DFT results

When the reaction Mo(NtBu)2(NMe2)2 → Mo(NtBu)2(NMe2)* + NMe2* (Mo(NtBu)2(NMe2)2 = bis(tert-butylimido)bis(dimethylamido)molybdenum) on amorphous TiO2 with 4.1 OH/nm² (supercell area of 1.46 nm²) is calculated with r2SCAN+rVV10 (remark: one patch of a glass that a learned potential made), the length of the Mo-O bond created by the reaction, measured in the product is 2.28 Å and the length of the N-Ti bond created by the reaction, measured in the product is 1.93 Å.

We ran r2SCAN+rVV10 on the reaction O-MoOCl3* + H2O + H2O → O-MoOCl2(OH)* + HCl + H2O (co-reactant's ligand exchange; following O-H* + MoOCl4 → O-MoOCl3* + HCl; the grafted Mo is bonded to one O of the surface) on SiO2(101) surface (α-cristobalite) bearing 4.9 OH/nm² as single silanols (surface supercell of 1.63 nm²) and found that its Mo-O internuclear distance across the new bond in the optimized product structure is 1.87 Å.

We ran r2SCAN+rVV10 on the reaction O-H* + MoCl5 → O-MoCl4* + HCl on hydroxylated m-ZrO2(-111) slab carrying 4.5 bridging OH per nm² (supercell area of 1.33 nm²) and found that its length of the Mo-O bond created by the reaction, measured in the product is 1.72 Å.

When the reaction O-H* + MoOCl4 → O-MoOCl3* + HCl on Cu native-oxide surrogate, Cu2O(100) with 5.6 bridging OH per square nanometer (supercell area of 1.43 nm²) is calculated with r2SCAN+rVV10, the length of the Mo-O bond created by the reaction, measured in the product is 1.90 Å.

We ran r2SCAN+rVV10 on the reaction O-H* + O-MoF5* → (O)2MoF4* + HF (later ligand exchange; following O-H* + MoF6 → O-MoF5* + HF; the grafted Mo is bonded to one O of the surface) on hydroxylated α-Al2O3 substrate, (0001) face, bridging OH site density 15.3 nm⁻² (surface supercell of 1.37 nm²) and found that its Mo-O internuclear distance across the new bond in the optimized product structure is 1.80 Å.

We ran r2SCAN+rVV10 on the reaction O-H* + MoCp2H2 → O-MoH2(C5H5)* + CpH (MoCp2H2 = bis(cyclopentadienyl)dihydridomolybdenum) on β-Si3N4(0001) surface with OH and NH densities of 6.0 and 6.0 nm⁻², respectively (supercell area of 1.50 nm²) (remark: the slab has a lower form) and found that its length of the Mo-O bond created by the reaction, measured in the product is 1.88 Å.

When the reaction O-H* + MoCl5 → O-MoCl4* + HCl on amorphous Si2N2O substrate exposing 1.7 NH2, 3.4 OH and 3.4 NH sites per square nanometer (supercell area of 1.18 nm²) is calculated with r2SCAN+rVV10 (remark: its edge-sharing tetrahedra may be unusually reactive; one patch of a glass that a learned potential made; the slab has a lower form), the length of the Mo-O bond created by the reaction, measured in the product is 1.77 Å.

We ran r2SCAN+rVV10 on the reaction Mo(CO)6 → Mo(CO)5* + CO on 4H-SiC(0001), with one OH on each top Si atom (0.98 nm² cell) (remark: on the hexagonally stacked one of this polytype's two terraces) and found that its length of the Mo-O bond created by the reaction, measured in the product is 2.48 Å.

When the reaction MoO2Cl2 → MoO2Cl* + Cl* on bare amorphous HfO2 (1.19 nm² cell) is calculated with r2SCAN+rVV10 (remark: one patch of a glass that a learned potential made; the path is probably at a poor site), the length of the Mo-O bond created by the reaction, measured in the product is 1.80 Å and the length of the Cl-Hf bond created by the reaction, measured in the product is 2.43 Å.

We ran r2SCAN+rVV10 on the reaction Mo(CO)6 → Mo(CO)5* + CO on wurtzite-type CoO(0001) surface with a bridging OH coverage of 5.7 nm⁻² (model of the native oxide of Co) (supercell area of 1.40 nm²) and found that its length of the Mo-O bond created by the reaction, measured in the product is 2.31 Å.